1. Ca2Ta2O6F [Fd-3m]: r²SCAN density of states at the Fermi energy including spin-orbit interaction 0.17 per eV per atom, SOC-corrected cohesive energy 6.68 eV per atom
2. tetragonal MgPtIn₅ [No. 123]: r²SCAN density of states at the Fermi energy including spin-orbit interaction 0.41 per eV per atom
3. monoclinic Nb₃W₄Mo₄ [No. 12]: r²SCAN density of states at the Fermi energy including spin-orbit interaction 0.44 per eV per atom
4. MnAuSb2 [Pm]: r²SCAN density of states at the Fermi energy including spin-orbit interaction 0.42 per eV per atom
5. tetragonal FeRh₄Pt [No. 123]: r²SCAN density of states at the Fermi energy including spin-orbit interaction 1.10 per eV per atom, SOC-corrected cohesive energy 5.18 eV per atom
6. rhombohedral FeIr₂Al₄ [No. 166]: r²SCAN density of states at the Fermi energy including spin-orbit interaction 0.37 per eV per atom, SOC-corrected cohesive energy 5.27 eV per atom
7. B33 HfNi [No. 63]: r²SCAN density of states at the Fermi energy including spin-orbit interaction 0.58 per eV per atom, SOC-corrected cohesive energy 5.80 eV per atom
8. La3Pt2Ga4 [C2/m]: r²SCAN density of states at the Fermi energy including spin-orbit interaction 0.65 per eV per atom